First-principles data

PBEsol on rescaled r2SCAN geometries gives the F-O complex (off-center substitutional F at the Co site, interstitial O) in Co (Fm3̄m, No. 225) (supercell with 108 lattice sites) (remark: not checked against measurements; may include binding to the vacancy beside F; the interaction reaches far, so further shells and periodic images may matter; only an order of magnitude, with no vibrational entropy) a log10 of the equilibrium pairing constant (the pairs' concentration over the product of the lone atoms', all per host atom, in dilute solution at 100 °C) of 15.7 and a log10 of the equilibrium pairing constant (the pairs' concentration over the product of the lone atoms', all per host atom, in dilute solution at 400 °C) of 8.7.
RPBE on rescaled r2SCAN geometries gives a pair of substitutional Ru and Ti atoms on the Cu sublattice of Cu (Fm3̄m, No. 225) (supercell with 108 lattice sites) (remark: not checked against measurements; the interaction reaches far, so further shells and periodic images may matter; only an order of magnitude, with no vibrational entropy) a log10 of the equilibrium pairing constant (the pairs' concentration over the product of the lone atoms', all per host atom, in dilute solution at 100 °C) of 12.0 and a log10 of the equilibrium pairing constant (the pairs' concentration over the product of the lone atoms', all per host atom, in dilute solution at 400 °C) of 7.1.